First-principles data

Task: estimate the r2SCAN ΔSCF on r2SCAN+rVV10 geometries result for a surface N atom (bonded to 3 H and Si; donating an H bond to N, donating an H bond to O; level with the adsorbate-free surface's top heavy atom) beside reacted hexafluoroacetylacetone (enol) (split into C5HF6O2 (with no bond to the surface) and H (on N)) on β-Si$_{3}$N$_{4}$(0001) slab terminated by 6.0 NH$_{2}$ and 6.0 NH per square nanometer of surface (adsorbed at a surface density of 0.67 × 10¹⁴ per cm²) (remark: its lab check passed, but had no case like this; other products may be lower).
Answer: N 1s BE (vs. E$_{vac}$ of the adsorbate-free surface, one-point calibration to experiment) 404.14 eV, N 1s binding energy shift relative to the substrate peak 3.72 eV, initial-state N 1s chemical shift referenced to the substrate signal 2.65 eV and final-state (screening) contribution to the N 1s binding energy shift from the substrate line 1.07 eV

Task: estimate the PBEsol ΔSCF on r2SCAN+rVV10 geometries result for an N atom (in C4H11N2, which has no bond to the surface; bonded to H and 2 C; donating an H bond to O; N-C 1.32 to 1.45 Å) of reacted N,N'-dimethylacetamidine (turned into C4H11N2 (with H from the slab, with no bond to the surface)) on α-cristobalite SiO$_{2}$(101) slab with single (Q3) silanols at a coverage of 4.9 nm⁻² (adsorbed at a surface density of 0.61 × 10¹⁴ per cm²) (remark: its lab check passed, but had no case like this; other products may be lower).
Answer: N 1s BE (vs. E$_{vac}$ of the adsorbate-free surface, one-point calibration to experiment) 406.31 eV